Crystal  Symmetry  Case  Method  Remark  Result  lab value
C10H4Cl2N4Se4  #14  on the lattice of C10H4Cl2N4S4  rVV10  -  effective mass of electrons 0.64 m₀  -
Pb2Cu2Ce  #139  -  MS1  -  spin polarization ratio near the Fermi energy 36.50 %; largest single-site spin moment (m_max) 0.988 Bohr magnetons  -
TiWMoCo  Imm2  on the lattice of TiNbMoCo  r²SCAN  -  net magnetization 0.40 μB per atom  -
Lu3O8  #189  -  GGA-PBEsol  without LO-TO splitting  highest-frequency Γ mode without LO–TO splitting 505 cm-1  -
Bi2In2Cs2S  #139  -  PET-MAD-S 1.6 (machine-learned potential)  -  bulk modulus B 16 GPa  -
SnV2  #139  -  RPA@r2SCAN  -  ΔHf -0.16 eV/atom  -
HfSnS3Te  #156  on the lattice of SnPtS3Te  HSE  -  calculated band gap Eg 0.00 eV  -
2H-PbI2  P-3m1  -  r2SCAN+rVV10  -  density 5.988 g/cm^3; average nearest-neighbor distance ⟨dNN⟩ 3.241 Å; a 4.569 Å; lattice parameter c 7.071 Å; ⟨dNN⟩ (Pb site, 6-fold coordination) 3.241 Å  density 6.16 g/cm³ (hexagonal (brucite type)), a = 4.558, c = 6.986 Å (2H)